First-principles data

crystal  method  Hirshfeld charge on the Sn in the product [e]  Hirshfeld charge on the Si in the product [e]
vapor-phase SiF₂ insertion into a bond of SnCl₄ producing Sn(SiClF₂)Cl₃  ωB97X-D3(BJ)  0.45  0.43